Relaxed structures from a DFT study of S on O's site next to interstitial H in SiO2 (P3221)

They can include metastable forms and reference structures, such as a clean host or a free molecule. Learned potentials proposed many of the starting structures, and made any amorphous part.

A periodic cell (HO95SSi48, charge -1), relaxed in HSE06:
145
Lattice="-12.2981 4.2602 0 -2.4596 -12.7805 0 7.3788 4.2602 10.8321" pbc="T T T"
Si -6.05 -10.523 0.025
Si -3.612 -6.288 0.015
Si -8.538 -6.232 0.026
Si -6.068 -2.029 0.019
Si -8.589 2.207 0.076
O -12.009 -6.057 0.585
O -9.506 -1.798 0.638
O -4.612 -1.721 0.631
O -7.089 2.43 0.62
O -4.599 -10.271 0.676
O -2.17 -6.051 0.683
O -7.106 -5.952 0.698
O -11.98 2.491 0.653
O -2.148 -11.068 1.135
O -11.983 -2.467 1.124
O -2.157 -2.476 1.124
O -9.564 -6.764 1.158
O -4.65 -6.759 1.153
O -7.033 -2.564 1.192
O -4.611 1.79 1.187
O -9.529 1.872 1.342
Si -3.585 -10.798 1.805
Si -11.028 -6.505 1.783
Si -6.089 -6.498 1.818
Si -1.121 -6.526 1.816
Si -8.498 -2.295 1.801
Si -3.605 -2.234 1.778
Si -6.081 1.998 1.8
Si -11.03 2.051 1.878
O -1.583 -7.934 2.446
O -8.985 -3.699 2.41
O -4.158 -3.611 2.402
O -11.576 -7.851 2.478
O -6.611 -7.881 2.452
O 0.758 -3.596 2.501
O -6.569 0.626 2.482
O -1.652 0.611 2.461
O -10.967 -5.343 2.897
O -8.426 -1.154 2.94
O -6.045 3.149 2.933
O -3.48 -9.681 2.954
O -6.009 -5.382 2.975
O -1.055 -5.406 2.97
O -3.525 -1.137 2.957
O 1.266 -1.065 3.015
Si -10.005 -4.224 3.547
Si -7.557 -8.512 3.594
Si -2.573 -8.512 3.585
Si -5.081 -4.218 3.578
Si -7.523 -0.008 3.619
Si -2.59 -0.006 3.616
Si -10.043 4.302 3.642
Si -0.148 -4.268 3.66
O -3.553 -7.337 4.079
O -10.856 -2.975 4.061
O -8.486 -7.367 4.235
O -6.01 -3.082 4.235
O -1.117 -3.145 4.294
O -8.464 1.132 4.258
O -3.523 1.138 4.258
O 1.335 1.168 4.323
O -4.138 -4.835 4.719
O -4.173 3.622 4.747
O -1.721 -9.119 4.806
O -9.154 -4.882 4.751
O 0.81 -4.848 4.807
O -6.594 -0.61 4.793
O -1.673 -0.636 4.779
O -9.08 3.633 4.751
Si -3.649 -6.263 5.285
Si 1.351 -6.27 5.386
Si -8.599 -6.247 5.391
Si -6.064 -1.992 5.424
Si -1.161 -2.013 5.44
Si -8.547 2.263 5.404
Si -3.638 2.258 5.412
Si 1.256 2.298 5.478
O -2.196 -6.067 5.924
O -9.403 -1.778 5.896
O -4.595 -1.76 6.043
O -7.166 -5.97 6.055
O 0.298 -1.77 6.072
O -7.097 2.521 6.057
O -2.206 2.514 6.099
O 2.714 2.474 6.117
O -4.747 -6.842 6.322
O -7.124 5.992 6.54
O -7.026 -2.498 6.611
O -2.156 -2.477 6.62
O 2.76 -2.486 6.574
O -4.655 1.746 6.551
O 0.244 1.811 6.638
S 0.323 -7.162 6.874
Si -6.102 -6.544 7.122
Si -8.53 -2.257 7.161
Si -3.625 -2.26 7.232
Si 1.308 -2.263 7.229
Si -6.097 2.006 7.214
Si 3.753 1.993 7.244
Si -1.226 1.972 7.263
Si -1.845 -6.385 7.511
O -1.726 0.539 7.811
O -4.16 4.861 7.789
O -9.02 -3.625 7.856
O -4.141 -3.635 7.868
O 0.823 -3.635 7.891
O -6.619 0.63 7.857
O 3.261 0.597 7.879
H -3.188 -6 8.019
O 0.492 4.81 7.981
O -5.943 -5.468 8.309
O 3.786 -5.374 8.308
O -3.595 -1.159 8.411
O 1.38 -1.138 8.385
O -5.995 3.11 8.384
O 3.901 3.062 8.435
O -1.106 -5.322 8.505
O -1.247 2.968 8.531
Si 2.34 -8.512 9.01
Si -5.043 -4.334 9.001
Si -7.553 -0.027 8.997
Si -2.636 -0.023 9.021
Si 2.33 -0.019 9.036
Si -5.041 4.256 8.997
Si -0.102 -4.248 9.061
Si -0.345 4.153 9.161
O -3.547 1.143 9.648
O -6.012 -3.22 9.657
O 3.845 -3.155 9.7
O -0.994 -3.064 9.704
O 1.405 1.119 9.691
O -5.96 5.389 9.668
O 1.426 -7.435 9.77
O -1.304 5.2 9.921
O -6.616 -0.708 10.117
O -4.08 3.644 10.14
O 5.785 3.645 10.142
O -4.16 -4.955 10.199
O 0.846 -4.874 10.21
O -1.704 -0.608 10.199
O 3.269 -0.65 10.184
O 0.695 3.578 10.252
Si -6.083 -2.073 10.781
Si -3.582 2.266 10.806
Si 6.254 2.266 10.809

A periodic cell (HO95SSi48, net moment 1 μB), relaxed in HSE06:
145
Lattice="-12.2981 4.2602 0 -2.4596 -12.7805 0 7.3788 4.2602 10.8321" pbc="T T T"
Si -13.485 -6.293 0.007
Si -8.528 -6.274 0.019
Si -8.537 2.231 0.019
Si -1.197 -2.018 0.076
O -4.623 -10.292 0.645
O -12.016 -6.048 0.614
O -2.152 -6.048 0.641
O -9.502 -1.67 0.585
O -11.996 2.46 0.623
O -7.09 -6.031 0.697
O -4.591 -1.796 0.653
O -7.088 2.519 0.66
O -7.075 -2.469 1.14
O -11.943 -2.435 1.083
O -2.177 -11.04 1.186
O -9.552 -6.785 1.152
O -4.62 -6.739 1.152
O -9.54 1.76 1.191
O -4.626 1.76 1.154
O -2.136 -2.398 1.324
Si -3.631 -10.766 1.821
Si -11.01 -6.526 1.777
Si -6.057 -6.521 1.833
Si -1.093 -6.536 1.754
Si -8.538 -2.211 1.76
Si -11.003 2 1.811
Si -6.074 2.013 1.807
Si -3.635 -2.23 1.871
O -1.499 -7.987 2.336
O -11.517 -7.902 2.437
O -9.108 -3.586 2.374
O -6.544 -7.907 2.491
O -4.131 -3.622 2.505
O 0.78 -3.631 2.473
O -6.588 0.633 2.455
O -1.726 0.673 2.514
O -3.522 -9.593 2.924
O -10.95 -5.38 2.909
O -1.04 -5.444 2.943
O -8.467 -1.119 2.943
O -5.976 -5.406 2.998
O -3.639 -1.09 3.006
O 1.347 -1.119 2.951
O -5.986 3.131 2.964
Si -2.504 -8.489 3.494
Si -10.022 -4.228 3.538
Si -7.507 -8.526 3.629
Si -0.145 -4.286 3.62
Si -7.532 0.011 3.604
Si -10.002 4.271 3.591
Si -5.07 -4.251 3.652
Si -2.658 0.01 3.654
O -3.317 -7.183 3.972
O -8.444 -7.372 4.247
O -10.956 -3.11 4.22
O -8.462 1.158 4.242
O 1.377 1.175 4.215
O -1.108 -3.174 4.275
O -6.018 -3.124 4.292
O -3.601 1.116 4.335
O -1.687 -9.107 4.741
O -9.075 -4.857 4.677
O 0.793 -4.891 4.786
O -4.129 -4.849 4.83
O -1.704 -0.663 4.765
O -6.621 -0.623 4.773
O -9.077 3.649 4.758
O -4.151 3.614 4.805
Si -3.435 -6.228 5.266
Si 1.318 -6.279 5.408
Si -8.568 -6.216 5.359
Si -6.087 -1.987 5.436
Si -1.185 -2.038 5.419
Si -8.55 2.272 5.403
Si 1.296 2.287 5.378
Si -3.655 2.241 5.482
O -1.988 -5.988 5.936
O -7.131 -5.895 6.021
O -9.508 -1.806 6.021
O 2.739 2.535 6.041
O 0.267 -1.781 6.062
O -4.629 -1.724 6.064
O -2.193 2.414 6.124
O -7.107 2.512 6.076
O 2.74 -2.496 6.55
O 0.301 1.762 6.526
O -7.111 6.072 6.521
S -4.516 -7.397 6.625
O 0.364 -6.786 6.607
O -7.067 -2.485 6.615
O -2.193 -2.525 6.581
O -4.666 1.797 6.656
Si -6.285 -6.494 7.248
Si -1.11 -6.506 7.202
Si -8.542 -2.282 7.222
Si 1.295 -2.252 7.21
Si -3.638 -2.235 7.23
Si -1.123 1.959 7.238
Si 3.743 2.024 7.193
Si -6.145 1.981 7.257
O -6.658 0.571 7.839
O 3.244 0.634 7.833
O -1.666 -7.87 7.855
H -3.519 -5.883 7.888
O -9.051 -3.667 7.865
O -4.203 -3.58 7.894
O 0.813 -3.631 7.877
O -1.577 0.561 7.887
O -4.57 5.004 7.856
O -6.081 -5.374 8.374
O -1.047 -5.384 8.355
O 3.772 -5.427 8.388
O -3.528 -1.112 8.379
O 1.382 -1.126 8.359
O -1.003 3.06 8.411
O 3.819 3.119 8.372
O -6.14 3.037 8.481
Si 2.309 -8.541 9.027
Si -5.098 -4.279 9.033
Si -0.124 -4.255 9.027
Si -7.57 -0.039 9.023
Si -2.562 -0.005 9.03
Si 2.333 -0.002 9.005
Si -0.101 4.246 9.028
Si -5.255 4.236 9.085
O -3.471 1.18 9.624
O 1.386 -7.398 9.679
O -6.052 -3.174 9.709
O 3.817 -3.15 9.681
O -1.056 -3.118 9.679
O 1.401 1.123 9.676
O -1.056 5.313 9.759
O 6.105 1.013 9.869
O 3.275 -0.637 10.15
O -4.117 3.673 10.08
O -4.169 -4.934 10.177
O 0.796 -4.891 10.186
O -6.627 -0.665 10.171
O -1.674 -0.633 10.218
O 0.887 3.641 10.151
O 5.693 3.591 10.18
Si 1.305 -6.273 10.83
Si 3.771 -2.012 10.821
Si -3.565 2.319 10.756
Si 1.338 2.254 10.822

A periodic cell (HO95SSi48, charge +1), relaxed in HSE06:
145
Lattice="-12.2981 4.2602 0 -2.4596 -12.7805 0 7.3788 4.2602 10.8321" pbc="T T T"
Si -10.998 -1.969 0.017
Si -6.07 -2.004 0.028
Si -1.213 -1.98 0.03
Si -8.563 2.253 -0.001
O -4.632 -10.277 0.606
O -2.182 -6.067 0.601
O -12.014 -6.025 0.613
O -12.05 2.701 0.577
O -7.108 -6.019 0.655
O -4.6 -1.794 0.65
O -9.55 -1.725 0.683
O -7.129 2.467 0.689
O -2.181 -11.017 1.132
O -9.561 -6.841 1.089
O -4.642 -6.766 1.141
O -9.624 1.78 1.125
O -4.637 1.764 1.08
O -2.128 -2.553 1.237
O -12.003 -2.455 1.189
O -7.074 -2.455 1.214
Si -11.005 -6.575 1.74
Si -11.074 2.117 1.71
Si -3.637 -10.772 1.774
Si -6.09 -6.525 1.799
Si -1.192 -6.546 1.771
Si -3.609 -2.272 1.83
Si -8.537 -2.225 1.828
Si -6.06 1.984 1.792
O 0.527 -3.523 2.215
O -11.569 -7.936 2.386
O -6.6 -7.906 2.444
O -1.705 0.64 2.436
O -1.668 -7.915 2.451
O -4.127 -3.65 2.474
O -9.068 -3.59 2.489
O -6.522 0.585 2.459
O -3.564 -9.652 2.932
O -10.879 -5.469 2.906
O -1.187 -5.4 2.941
O -6.007 -5.409 2.961
O 1.342 -1.165 2.981
O -8.485 -1.077 2.99
O -3.547 -1.136 2.974
O -5.968 3.082 2.965
Si -0.387 -4.106 3.382
Si -7.514 -8.541 3.609
Si -2.623 -8.535 3.598
Si -9.974 -4.342 3.582
Si -5.07 -4.281 3.618
Si -7.453 0.011 3.632
Si -2.63 0.028 3.604
Si -10.007 4.255 3.587
H -10.101 -0.539 3.828
O -3.542 -7.384 4.24
O -1.233 -3.079 4.248
O 1.353 1.124 4.238
O -8.477 -7.424 4.254
O -10.996 -3.278 4.273
O -5.999 -3.138 4.267
O -8.371 1.166 4.279
O -3.573 1.152 4.261
O -9.041 -4.929 4.749
O -9.037 3.656 4.727
O -1.701 -9.163 4.761
O -4.141 -4.9 4.781
S 1.25 -4.542 4.769
O -6.592 -0.664 4.806
O -1.681 -0.568 4.771
O -4.113 3.65 4.776
Si -8.531 -6.308 5.413
Si -3.623 -6.284 5.413
Si -6.018 -2.032 5.435
Si -1.183 -1.941 5.424
Si 1.286 2.239 5.401
Si -8.489 2.314 5.417
Si -3.612 2.268 5.428
Si 1.382 -6.567 5.529
O -7.077 -6.057 6.049
O -4.553 -1.758 6.033
O 0.313 -1.773 5.989
O 2.755 2.485 6.012
O -2.16 -6.035 6.054
O -9.446 -2.143 6.103
O -2.15 2.485 6.064
O -7.054 2.577 6.081
O -4.615 -6.793 6.574
O 0.263 -6.799 6.613
O -6.947 -2.557 6.648
O -2.121 -2.444 6.626
O 2.781 -2.435 6.563
O 0.303 1.746 6.581
O -4.615 1.791 6.598
O -7.089 6.011 6.576
Si -6.069 -6.53 7.215
Si -3.595 -2.232 7.244
Si 1.31 -2.218 7.186
Si -6.066 2.042 7.242
Si -1.152 1.988 7.229
Si 3.749 2.021 7.195
Si -1.202 -6.519 7.252
Si -8.395 -2.398 7.312
O 0.801 -3.617 7.812
O -1.704 -7.889 7.901
O -4.107 -3.619 7.871
O -1.678 0.614 7.882
O -6.611 0.656 7.853
O 3.22 0.673 7.89
O -4.138 4.891 7.89
O -8.861 -3.742 8.046
O -5.982 -5.389 8.348
O 3.856 -5.411 8.324
O 1.342 -1.097 8.338
O 3.806 3.204 8.289
O -1.076 -5.366 8.361
O -3.569 -1.11 8.4
O -6.004 3.139 8.421
O -1.078 3.098 8.398
Si 2.279 -8.514 9.049
Si -5.058 -4.254 9.009
Si -0.134 -4.217 8.987
Si -7.534 0 8.998
Si -2.621 0.02 9.048
Si 2.286 0.015 9.025
Si -0.163 4.24 9.057
Si -5.072 4.288 9.053
O 1.37 -7.292 9.565
O 3.79 -3.155 9.646
O -1.063 -3.061 9.6
O -6.011 -3.127 9.65
O 1.345 1.122 9.716
O -3.541 1.174 9.693
O -6.003 5.437 9.697
O -1.107 5.371 9.699
O -4.127 -4.886 10.168
O 0.785 -4.826 10.162
O -6.604 -0.624 10.157
O -1.706 -0.604 10.221
O 3.225 -0.647 10.154
O 0.793 3.633 10.206
O -4.139 3.673 10.217
O 5.466 3.608 10.314
Si 1.296 -6.224 10.777
Si -6.091 -2.005 10.805
Si -1.166 -2.002 10.809
Si 3.73 -2.03 10.799

A periodic cell (HO95SSi48, charge +2, net moment 1 μB), relaxed in HSE06:
145
Lattice="-12.2981 4.2602 0 -2.4596 -12.7805 0 7.3788 4.2602 10.8321" pbc="T T T"
Si -13.451 -6.279 0.008
Si -3.595 -6.264 0.014
Si -8.553 -6.247 0.03
Si -10.99 -2 0.012
Si -8.585 2.253 0.067
O -4.631 -10.319 0.647
O -11.994 -6.056 0.65
O -7.081 -6.01 0.629
O -9.522 -1.776 0.649
O -4.579 -1.699 0.563
O -11.967 2.541 0.617
O -7.086 2.463 0.608
O -2.151 -6.02 0.683
O -2.142 -2.449 1.121
O -4.641 1.703 1.114
O -2.159 -11.037 1.168
O -9.534 -6.762 1.205
O -4.616 -6.747 1.16
O -11.977 -2.478 1.196
O -7.021 -2.432 1.152
O -9.531 1.854 1.304
Si -3.609 -2.221 1.749
Si -3.615 -10.801 1.807
Si -11 -6.523 1.82
Si -6.077 -6.513 1.787
Si -1.137 -6.517 1.83
Si -8.485 -2.266 1.781
Si -6.085 1.971 1.778
Si -11.03 2.061 1.833
O -4.168 -3.608 2.35
O -6.58 -7.905 2.419
O -8.913 -3.714 2.364
O 0.708 -3.587 2.425
O -6.626 0.602 2.433
O -11.533 -7.871 2.517
O -1.632 -7.904 2.491
O -1.662 0.611 2.475
O -10.929 -5.354 2.947
O -6.023 -5.386 2.941
O -3.551 -1.138 2.94
O -5.99 3.102 2.922
O -3.524 -9.673 2.967
O -1.066 -5.422 3.022
O -8.462 -1.195 3
O 1.29 -1.093 3.007
Si -9.886 -4.273 3.504
Si -5.082 -4.223 3.527
Si -7.519 -8.536 3.564
Si -2.614 -8.518 3.601
Si -0.189 -4.21 3.597
Si -7.52 -0.026 3.616
Si -2.624 -0.008 3.614
Si -9.992 4.23 3.646
O -10.722 -2.982 4.066
O -8.458 -7.377 4.187
O -6 -3.094 4.209
O -3.563 1.139 4.239
O -3.534 -7.38 4.257
O -1.128 -3.132 4.308
O -8.479 1.083 4.281
O 1.398 1.102 4.368
O -4.129 -4.844 4.674
O 0.85 -4.778 4.738
O -4.145 3.641 4.748
O -1.689 -9.148 4.807
O -9.094 -4.889 4.764
O -6.57 -0.62 4.776
O -1.711 -0.628 4.793
O -9.064 3.586 4.785
Si 1.624 -6.082 5.156
Si -8.545 -6.289 5.358
Si -3.68 -6.215 5.352
Si -6.021 -2 5.392
Si -8.548 2.205 5.437
Si 1.14 2.216 5.447
Si -3.64 2.257 5.396
Si -1.181 -1.992 5.455
O -2.222 -5.925 6.043
O -4.567 -1.78 6.035
O -9.36 -1.626 6.007
O -7.143 -6.032 6.08
O 0.291 -1.754 6.068
O -7.105 2.472 6.087
O -2.18 2.488 6.053
H 0.313 -9.212 6.224
O 2.669 2.586 6.187
O -4.658 -6.695 6.531
O -7.15 5.949 6.462
S 0.401 -7.225 6.598
O -6.996 -2.527 6.578
O -2.142 -2.494 6.647
O 2.731 -2.546 6.59
O -4.629 1.771 6.568
O 0.234 1.773 6.669
Si -6.105 -6.511 7.219
Si -3.622 -2.277 7.245
Si 1.278 -2.285 7.225
Si -8.427 -2.227 7.218
Si -6.073 2.003 7.234
Si 3.833 1.908 7.307
Si -1.27 1.961 7.268
Si -1.502 -6.441 7.355
O -9.101 -3.589 7.77
O 3.182 0.575 7.835
O -2.048 -7.828 7.888
O -4.144 -3.674 7.859
O 0.728 -3.672 7.852
O -6.559 0.621 7.897
O -1.76 0.557 7.855
O -4.105 4.87 7.862
O -6.041 -5.395 8.376
O 3.892 -5.412 8.402
O -3.612 -1.181 8.43
O 1.357 -1.19 8.41
O -6.001 3.141 8.378
O 3.92 3.095 8.369
O -1.152 -5.375 8.455
O -1.239 3.038 8.467
Si 2.374 -8.495 9.007
Si -5.087 -4.273 9.026
Si -5.045 4.261 9.026
Si -0.165 -4.23 9.069
Si 2.283 -0.05 9.052
Si -7.486 0.007 9.058
Si -2.674 -0.034 9.054
Si -0.353 4.203 9.117
O 1.388 -7.376 9.614
O -5.977 5.43 9.639
O -6.012 -3.125 9.669
O -1.105 -3.11 9.705
O 3.858 -3.126 9.691
O -3.577 1.134 9.691
O 1.385 1.128 9.667
O -1.267 5.296 9.836
O 0.777 3.63 10.103
O 5.781 3.682 10.141
O -4.154 -4.919 10.174
O 0.779 -4.903 10.179
O -6.575 -0.621 10.225
O -1.718 -0.623 10.211
O 3.274 -0.628 10.174
O -4.131 3.641 10.2
Si 1.299 -6.285 10.824
Si 1.335 2.283 10.794
Si 6.261 2.286 10.804

A periodic cell (HO95SSi48, charge +1), relaxed in HSE06:
145
Lattice="-12.2981 4.2602 0 -2.4596 -12.7805 0 7.3788 4.2602 10.8321" pbc="T T T"
Si -6.067 -10.548 0.005
Si -13.456 -6.277 0.005
Si -8.549 -6.261 0.008
Si -10.983 -2.013 0
Si -1.096 -2.004 -0.001
Si -8.571 2.254 0.081
O -12.002 -6.035 0.649
O -7.087 -6.009 0.625
O -9.523 -1.785 0.641
O -4.579 -1.696 0.561
O -7.064 2.468 0.605
O -4.626 -10.252 0.659
O -2.148 -6.005 0.663
O -11.95 2.461 0.671
O -4.617 -6.715 1.129
O -2.146 -2.465 1.131
O -7.02 -2.44 1.116
O -2.163 -11.024 1.169
O -9.542 -6.765 1.177
O -11.987 -2.495 1.167
O -4.616 1.741 1.16
O -9.495 1.885 1.346
Si -3.613 -2.218 1.748
Si -3.619 -10.774 1.805
Si -10.997 -6.509 1.811
Si -6.073 -6.503 1.775
Si -1.136 -6.506 1.815
Si -8.476 -2.27 1.766
Si -6.074 1.994 1.79
Si -10.995 2.046 1.895
O -8.904 -3.716 2.348
O -6.561 -7.9 2.409
O -4.181 -3.597 2.356
O -11.532 -7.858 2.507
O -1.652 -7.885 2.475
O 0.811 -3.602 2.537
O -6.607 0.628 2.451
O -1.673 0.631 2.458
O -10.908 -5.35 2.938
O -6.021 -5.383 2.934
O -3.551 -1.125 2.931
O -6.001 3.137 2.926
O -3.531 -9.659 2.971
O -1.051 -5.396 2.984
O -8.427 -1.185 2.962
O 1.293 -1.06 3.027
Si -9.892 -4.239 3.499
Si -5.09 -4.218 3.534
Si -7.508 -8.514 3.56
Si -2.627 -8.494 3.598
Si -7.514 -0.024 3.613
Si -2.619 0 3.603
Si -0.154 -4.245 3.652
Si -9.975 4.258 3.659
O -10.736 -2.968 4.029
O -3.565 -7.357 4.229
O -8.43 -7.343 4.177
O -6.019 -3.094 4.21
O -3.549 1.145 4.245
O -1.112 -3.135 4.3
O -8.478 1.08 4.279
O 1.462 1.145 4.407
O -9.075 -4.855 4.747
O -4.139 -4.831 4.683
O -4.142 3.648 4.741
O -1.718 -9.127 4.797
O 0.783 -4.857 4.834
O -6.561 -0.615 4.773
O -1.699 -0.63 4.771
O -9.035 3.587 4.771
Si -8.552 -6.256 5.348
Si 1.51 -6.209 5.267
Si -3.67 -6.206 5.351
Si -6.029 -1.999 5.395
Si -1.172 -1.995 5.441
Si -8.543 2.203 5.431
Si -3.63 2.269 5.395
Si 1.174 2.276 5.469
O -2.217 -5.937 6.011
O -4.561 -1.789 6.014
O -9.359 -1.713 5.956
O -7.164 -6.013 6.101
O 0.295 -1.746 6.061
O -7.098 2.465 6.082
O -2.177 2.51 6.058
O 2.652 2.704 6.234
H 0.256 -9.034 6.319
O -7.188 5.972 6.411
O -4.675 -6.694 6.509
O -6.982 -2.505 6.598
O -2.139 -2.487 6.633
O 2.733 -2.534 6.585
O -4.621 1.777 6.563
O 0.241 1.8 6.665
S 0.471 -7.262 6.783
Si -6.107 -6.506 7.215
Si -3.619 -2.28 7.23
Si 1.277 -2.285 7.221
Si -8.446 -2.237 7.198
Si -6.067 1.999 7.229
Si -1.418 -6.48 7.284
Si -1.257 1.981 7.268
Si 3.814 1.962 7.284
O 0.726 -3.663 7.848
O -9.007 -3.609 7.839
O -1.75 0.567 7.836
O 3.163 0.607 7.783
O -2.098 -7.803 7.87
O -4.144 -3.667 7.859
O -6.546 0.617 7.891
O -4.111 4.872 7.854
O -6.023 -5.407 8.386
O 3.86 -5.382 8.356
O -1.219 -5.349 8.393
O -3.608 -1.174 8.405
O 1.363 -1.178 8.396
O -5.997 3.136 8.373
O 3.994 3.055 8.425
O -1.24 3.039 8.483
Si 2.43 -8.512 9.044
Si -5.073 -4.278 9.03
Si -0.194 -4.27 9.026
Si -7.501 0.003 9.033
Si -2.661 -0.036 9.03
Si 2.295 -0.029 9.013
Si -5.038 4.253 9.023
Si -0.35 4.225 9.106
O 1.399 1.143 9.643
O 1.447 -7.453 9.731
O -6 -3.138 9.683
O -1.096 -3.13 9.697
O 3.864 -3.114 9.672
O -3.567 1.123 9.677
O -5.966 5.405 9.663
O -1.275 5.279 9.878
O 0.755 -4.955 10.129
O 3.296 -0.608 10.128
O 0.791 3.645 10.084
O -4.143 -4.922 10.181
O -6.596 -0.637 10.2
O -1.705 -0.636 10.18
O -4.115 3.628 10.184
O 5.857 3.661 10.169
Si 3.791 -1.983 10.817
Si 1.341 2.296 10.772

A periodic cell (HO95SSi48, charge +2, net moment 1 μB), relaxed in HSE06:
145
Lattice="-12.2981 4.2602 0 -2.4596 -12.7805 0 7.3788 4.2602 10.8321" pbc="T T T"
Si -10.988 -1.97 0.016
Si -6.069 -2.006 0.027
Si -1.21 -1.973 0.027
Si -8.562 2.245 0.001
O -4.632 -10.267 0.612
O -2.171 -6.072 0.591
O -12.005 -6.022 0.609
O -4.597 -1.793 0.644
O -12.048 2.705 0.578
O -7.114 -6.033 0.675
O -9.541 -1.72 0.677
O -7.126 2.455 0.69
O -2.178 -10.999 1.135
O -9.559 -6.854 1.1
O -4.633 -6.757 1.145
O -9.624 1.781 1.127
O -4.627 1.758 1.085
O -2.126 -2.564 1.224
O -11.995 -2.452 1.187
O -7.069 -2.461 1.214
Si -11.008 -6.581 1.743
Si -11.076 2.114 1.712
Si -3.631 -10.755 1.777
Si -6.075 -6.511 1.806
Si -1.185 -6.545 1.768
Si -3.606 -2.282 1.817
Si -8.533 -2.228 1.825
Si -6.058 1.965 1.785
O 0.525 -3.527 2.211
O -11.576 -7.943 2.381
O -1.663 -7.918 2.444
O -1.701 0.659 2.447
O -6.586 -7.904 2.453
O -4.127 -3.656 2.464
O -9.075 -3.593 2.477
O -6.511 0.577 2.469
O -3.571 -9.638 2.938
O -10.88 -5.478 2.91
O -1.188 -5.403 2.939
O -5.999 -5.412 2.98
O 1.332 -1.167 2.983
O -8.48 -1.085 2.992
O -3.531 -1.144 2.962
O -5.953 3.076 2.956
Si -0.385 -4.111 3.382
Si -7.508 -8.553 3.599
Si -2.614 -8.526 3.601
Si -9.975 -4.344 3.573
Si -5.059 -4.272 3.624
Si -7.455 0.004 3.636
Si -2.612 0.005 3.599
Si -10.016 4.254 3.584
H -10.101 -0.546 3.824
O -3.533 -7.372 4.239
O -1.232 -3.081 4.245
O 1.35 1.13 4.231
O -8.442 -7.461 4.311
O -10.991 -3.292 4.283
O -5.989 -3.13 4.268
O -3.571 1.136 4.259
O -8.376 1.166 4.269
O -9.02 -4.949 4.719
O -9.044 3.658 4.724
O -1.701 -9.161 4.765
O -4.127 -4.887 4.785
S 1.253 -4.548 4.767
O -6.595 -0.659 4.82
O -1.676 -0.573 4.777
O -4.074 3.633 4.754
Si -8.528 -6.299 5.435
Si -3.601 -6.27 5.411
Si -6.015 -2.028 5.442
Si -1.177 -1.952 5.428
Si -3.585 2.244 5.432
Si 1.294 2.24 5.398
Si -8.502 2.311 5.406
Si 1.389 -6.571 5.532
O 0.318 -1.779 5.991
O -4.55 -1.744 6.039
O 2.762 2.485 6.01
O -7.067 -6.051 6.061
O -2.142 -6.029 6.055
O -9.434 -2.149 6.096
O -2.137 2.462 6.072
O -7.058 2.58 6.062
O -4.599 -6.782 6.571
O 0.276 -6.802 6.624
O -2.119 -2.447 6.628
O 2.786 -2.44 6.565
O 0.315 1.741 6.581
O -4.625 1.804 6.581
O -7.084 6.028 6.592
O -6.937 -2.564 6.655
Si -6.045 -6.522 7.219
Si -3.592 -2.229 7.245
Si 1.314 -2.224 7.19
Si -1.132 1.974 7.245
Si 3.745 2.028 7.204
Si -6.088 2.051 7.23
Si -1.19 -6.52 7.258
Si -8.39 -2.403 7.309
O 0.806 -3.62 7.818
O -1.704 -7.89 7.9
O -4.11 -3.617 7.869
O -1.664 0.602 7.891
O -6.615 0.673 7.858
O 3.224 0.673 7.889
O -4.113 4.891 7.886
O -8.86 -3.746 8.044
O 3.861 -5.415 8.322
O 1.347 -1.101 8.34
O 3.798 3.209 8.298
O -5.976 -5.39 8.359
O -1.072 -5.37 8.371
O -3.564 -1.112 8.406
O -1.074 3.095 8.399
O -5.986 3.163 8.389
Si -5.047 -4.247 9.017
Si -0.132 -4.218 8.991
Si -7.537 -0.004 9
Si 2.287 0.015 9.022
Si 2.28 -8.511 9.05
Si -2.615 0.015 9.056
Si -0.159 4.241 9.057
Si -5.059 4.299 9.054
O 1.377 -7.281 9.564
O -1.062 -3.06 9.603
O 3.788 -3.161 9.65
O -6.008 -3.129 9.659
O 1.345 1.119 9.715
O -3.534 1.179 9.686
O -1.112 5.368 9.697
O -5.988 5.452 9.683
O 3.234 -0.647 10.149
O -4.119 -4.889 10.168
O 0.781 -4.818 10.178
O -6.593 -0.62 10.151
O -1.709 -0.607 10.239
O 0.794 3.633 10.208
O -4.136 3.673 10.213
O 5.466 3.616 10.318
Si 1.298 -6.219 10.777
Si -6.084 -1.999 10.806
Si -1.172 -2.008 10.816
Si 3.739 -2.027 10.797
